Calculated properties

We ran DFT (r2SCAN) on In6AlAs6Sb [R3m, #160] (on the lattice of In6AlP6Sb) (remark: without LO-TO splitting) and found that its highest optical phonon frequency at Γ is 385 cm⁻¹.